Q: What does r²SCAN with independent particles and G0W0's gap, at 589 nm give for LiGaO2 (lithium gallate) (space group Pna21) (gap: G0W0, wavelength: 589, thickness: 500)?
A: The refractive index at 589 nm, if that lies below the direct gap is 1.69 and the birefringence at 589 nm, if that lies below the direct gap is 0.011.

Task: estimate the r²SCAN, of the electrons alone, at long wavelengths result for chalcopyrite zinc tin phosphide.
Answer: birefringence 0.010 and refractive index 3.246

Q: What does r2SCAN give for Nb4W5 (space group I4/mmm)?
A: The density is 14.25 g/cm³ and the states at Fermi level is 0.533 per eV per atom.

Task: estimate the HSEsol result for chalcopyrite silver aluminum selenide.
Answer: magnetic moment 0.00 μB per atom

Q: What does HSE06 give for Ca2WO5 (space group P21/c)?
A: The volume is 12.9 Å³ per atom.

Task: estimate the r²SCAN+rVV10 result for K2ZnSnTe4 (space group I-42m).
Answer: lattice thermal conductivity along a at 300 K by the Boltzmann equation in r2SCAN 1.02 W/(m K), lattice thermal conductivity along b at 300 K by the Boltzmann equation in r2SCAN 1.02 W/(m K), lattice thermal conductivity along c at 300 K by the Boltzmann equation in r2SCAN 2.57 W/(m K), free path beyond which half of the heat is carried at 300 K by the Boltzmann equation in r2SCAN 21.8 nm, mean lattice thermal conductivity with one isotope of each element at 300 K by the Boltzmann equation in r2SCAN 1.56 W/(m K) and share of the heat-carrying phonons' scattering that is by four-phonon collisions at 300 K by the Boltzmann equation in r2SCAN 11.2 %

Task: estimate the r2SCAN result for a (310) slab of CaCu4Al8 (space group I4/mmm).
Answer: surface energy 1.28 J/m²

Task: estimate the DD-r²SCANH with spin-orbit coupling result for wurtz-stannite Cu2MgSiSe4.
Answer: computed band gap 2.32 eV

Task: estimate the HSE06 result for anhydrite (calcium sulfate) (space group Cmcm).
Answer: computed band gap 8.18 eV

Q: What does r2SCAN give for NaBiO3 (sodium bismuthate) (space group Pnma)?
A: The electronic permittivity by r2SCAN is 5.97.

Q: What does an optimally tuned hybrid (PBE-based, with a spin-orbit correction) give for ordered InAs0.25P0.75 (space group Amm2)?
A: The computed excess of the least direct gap over the band gap, by the optimally tuned hybrid is 0.00 eV.

Task: estimate the r2SCAN result for YAg4Zn2 (space group I4/mmm).
Answer: spin polarisation of the current, negative for the minority spin 0.00 %, lowest plasma frequency of any direction 5.17 eV, highest plasma frequency of any direction 5.45 eV, resistivity times mean free path 12.2 10⁻¹⁶ Ω m², resistivity times mean free path, along the best axis 11.7 10⁻¹⁶ Ω m² and resistivity times mean free path, along the worst axis 13.3 10⁻¹⁶ Ω m²

Q: What does r²SCAN+U+rVV10 with independent particles and r²SCAN+U+rVV10's gap give for RbMo3Br7 (space group Cc)?
A: The Abbe number is 5.7, the spread of the onset of absorption between polarisations is 0.10 eV and the electronic permittivity by independent particles is 5.60.

Q: What does an optimally tuned hybrid (PBE-based, with a spin-orbit correction) give for CuAl3As2Se2 (space group P-4m2)?
A: The computed excess of the least direct gap over the band gap, by the optimally tuned hybrid is 0.00 eV.

Task: estimate the r2SCAN result for Sc5Se3 (space group Pnma).
Answer: magnetic moment 0.00 μB per atom

Q: What does HSE06 give for Ag8Se (space group Cmmm)?
A: The computed band gap is 0.00 eV.

Q: What does DD-r²SCANH with spin-orbit coupling give for α-bismuth tantalate?
A: The computed band gap is 4.71 eV.
Measurements on BiTaO4 (phase not stated) find a band gap of 2.6 eV.

Q: What does r2SCAN give for Tl2Te3 (dithallium tritelluride) (space group C2/c)?
A: The shear modulus is 9 GPa and the Young's modulus is 23 GPa.

Task: estimate the HSE06 result for HfOSe (space group P213).
Answer: computed least direct gap 4.16 eV and computed band gap with spin-orbit coupling 3.19 eV

Q: What does Boltzmann transport at a constant relaxation time (r²SCAN's bands fitted to HSE06's, with spin-orbit coupling) give for Rb2Te3 (space group Pnma) (temperature: 600, bands: hse06, doping: 19)?
A: The Seebeck coefficient with 10¹⁹ electrons per cm³ at 600 K from the bands alone is -446 μV/K, the conductivity mass with 10¹⁹ electrons per cm³ at 600 K is 0.50 mₑ, the complexity factor with 10¹⁹ electrons per cm³ at 600 K is 5.8, the peak power factor with electrons at 600 K for 10 fs is 42.0 μW/(cm K²), the peak power factor with electrons at 600 K for 10 fs along the best axis is 102.8 μW/(cm K²) and the ratio of the best axis's peak power factor with electrons at 600 K to the worst axis's at that doping is 323.2.

Task: estimate the r²SCAN+U+rVV10 result for a (0001) slab of ilmenite-type sodium manganese trichloride.
Answer: surface energy 0.21 J/m²

Q: What does HSE06 give for trirutile cobalt tantalate (remark: without scattering by spins)?
A: The lattice thermal conductivity along a at 300 K by the Boltzmann equation in HSE06 is 6.61 W/(m K), the lattice thermal conductivity along b at 300 K by the Boltzmann equation in HSE06 is 6.61 W/(m K), the lattice thermal conductivity along c at 300 K by the Boltzmann equation in HSE06 is 5.90 W/(m K), the mean lattice thermal conductivity with one isotope of each element at 300 K by the Boltzmann equation in HSE06 is 6.37 W/(m K) and the lattice thermal conductivity in its best direction at 300 K by the Boltzmann equation in HSE06 is 6.61 W/(m K).

Q: What does r2SCAN give for Zr8O3N4 (space group R-3m)?
A: The resistivity at 300 K of a square wire 8 nm wide in r2SCAN is 73.9 μΩ cm.

Task: estimate the r2SCAN result for Ca4ZrO6 (space group R-3c).
Answer: magnetic moment 0.00 μB per atom

Task: estimate the r²SCAN, with independent particles result for FeCo3Al2 (space group P-3m1).
Answer: film's extinction coefficient k at 193 nm 1.91, film's refractive index n at 193 nm 2.04 and thickness for an optical density of 3 at 193 nm 55 nm

Q: What does the Boltzmann equation for a metal (on r²SCAN's electron-phonon coupling, with PBEsol's spin-orbit correction) give for Hf3Ni4Ge4 (space group Immm)?
A: The mean free path of electrons at 300 K in r2SCAN, with any correction for spin-orbit coupling is 11.8 nm, the phonon-limited resistivity at 300 K is 45.50 μΩ cm, the resistivity at 300 K of a square wire 8 nm wide in r2SCAN, with any correction for spin-orbit coupling is 54.8 μΩ cm, the Drude lifetime of the electrons at 300 K in r2SCAN, with any correction for spin-orbit coupling is 24.2 fs, the ratio of the highest to the lowest resistivity by direction in r2SCAN, with any correction for spin-orbit coupling is 5.27 and the phonon-limited resistivity at 300 K along the best direction in r2SCAN, with any correction for spin-orbit coupling is 28.48 μΩ cm.

Q: What does Boltzmann equation in r²SCAN, with Ag's mass set to 63.5 give for Ag2ZrTe3 (space group C2/m) (temperature: 300, mass of: Ag, mass: 63.5)?
A: The mean lattice thermal conductivity at 300 K by the Boltzmann equation in r2SCAN, with one element's mass changed is 1.19 W/(m K), the lattice thermal conductivity in its best direction at 300 K by the Boltzmann equation in r2SCAN, with one element's mass changed is 1.55 W/(m K), the lattice thermal conductivity in its worst direction at 300 K by the Boltzmann equation in r2SCAN, with one element's mass changed is 0.81 W/(m K), the ratio of the best direction's lattice thermal conductivity to the worst's at 300 K by the Boltzmann equation in r2SCAN, with one element's mass changed is 1.90, the mean lattice thermal conductivity with one isotope of each element at 300 K by the Boltzmann equation in r2SCAN, with one element's mass changed is 1.19 W/(m K) and the mean width of the phonons, as a share of their frequency, at 300 K by the Boltzmann equation in r2SCAN, with one element's mass changed is 4.69 %.

Task: estimate the HSE06 result for ordered CdSn0.5Si0.5N2 (space group Pmn21).
Answer: lattice thermal conductivity in its best direction at 300 K by the Boltzmann equation in HSE06 25.09 W/(m K)

Task: estimate the DD-r²SCANH with spin-orbit coupling result for CaLaGa3OS6 (space group P21).
Answer: computed band gap 4.41 eV

Q: What does r2SCAN give for V4SiC2 (space group Cmcm)?
A: The density is 5.59 g/cm³, the energy above competing phases is 54 meV/atom, the cohesive energy is 6.11 eV/atom and the states at Fermi level is 0.53 per eV per atom.

Task: estimate the r2SCAN result for rock salt scandium nitride (space group Fm-3m).
Answer: formation energy -2.18 eV per atom
When ScN (Fm-3m) is measured, the formation enthalpy is -68 kcal/mol (298 K).

Q: What does r²SCAN, from the optical spectrum give for Hg8In (space group C2/m)?
A: The plasma energy of the free electrons is 6.75 eV.